Calculated properties

Ga4Nb2Dy in I4/mmm by r2SCAN => formation energy from the elements -0.55 eV atom⁻¹
Pd5TmSi in P4/mmm by r2SCAN => formation energy from the elements -0.89 eV atom⁻¹
Th2PI2 in P-3m1 by vdW-DF3-opt2 => formation energy from the elements -1.37 eV atom⁻¹
DyPd4P2 in P42/mnm by r2SCAN => formation energy from the elements -0.88 eV atom⁻¹
Hg2AgBSe4 in I-4 by r2SCAN+rVV10 => formation energy from the elements -0.16 eV atom⁻¹
Sc2SiS in I41/amd by HSE06 => formation energy from the elements -1.40 eV atom⁻¹
AlCoFe6 in P4/mmm by r2SCAN => formation energy from the elements -0.14 eV atom⁻¹
Al8Ge in I4/mmm by r2SCAN => formation energy from the elements 0.07 eV atom⁻¹
AlY2 in Pnma by r2SCAN => formation energy from the elements -0.34 eV atom⁻¹
Bi3La8Sb3 in C2 by r2SCAN => formation energy from the elements -1.23 eV atom⁻¹
TaTiSi in Fmmm by r2SCAN => formation energy from the elements -0.69 eV atom⁻¹
Cu16Mg15ScAs16H in Pm, nonmagnetic calculation by r2SCAN => formation energy from the elements -0.42 eV atom⁻¹